DFT (PBEsol) run on MnPb4 (Im-3m, #229) finished: bulk modulus = 47 GPa
DFT (PBEsol) run on TiMoGeC3 (P3m1, #156) finished: bulk modulus = 188 GPa
DFT (PBEsol) run on In4Ga3As7 (R3m, #160) finished: bulk modulus = 60 GPa
DFT (PBEsol) run on SrSnSSe (Pmm2, #25) finished: bulk modulus = 44 GPa
MACE-MPA-0 (machine-learned potential) run on Hf8Pd (I4/mmm, #139) finished: bulk modulus = 115 GPa
PET-OMat-S (machine-learned potential) run on RbZnSb (P-6m2, #187) finished: bulk modulus = 23 GPa
HSE12 run on SrPd2SiAs (I4mm) finished: bulk modulus = 102 GPa
SOGGA run on CaLaAuCu (F-43m) finished: bulk modulus = 64 GPa
PET-OMAD-S (machine-learned potential) run on K2NaLiZn2Se4 (C222, #21) finished: bulk modulus = 25 GPa
HSE06 hybrid DFT run on NbRh3Ge2 (P4/mmm) finished: bulk modulus = 226 GPa
DFT (PBEsol) run on ordered Hf0.5Ti0.5N (Pmmn, #59) finished: bulk modulus = 279 GPa
r2SCAN meta-GGA run on CuSiPS (R3m) finished: bulk modulus = 102 GPa